Simulation summary

CCH2CH2CCCH2CHC adsorbed on the Ir(211) surface by rev-vdW-DF2 -> nearest surface Ir distance from adsorbate C 1.90 Å, longest C–C bond in the adsorbed species 1.56 Å
C(CH2CH3)CH2CH2CHCH ring adsorbed on Al/Ir-terminated IrAl(110) by rev-vdW-DF2 -> nearest surface Ir distance from adsorbate C 2.21 Å, longest C–C bond in the adsorbed species 1.56 Å
ring-C6 adsorbed on Si-terminated IrSi(011) (axes b < a < c), ring-C6: a ring of bare carbon atoms by rev-vdW-DF2 -> nearest surface Ir distance from adsorbate C 2.03 Å, nearest surface Si distance from adsorbate C 1.86 Å, longest C–C bond in the adsorbed species 1.47 Å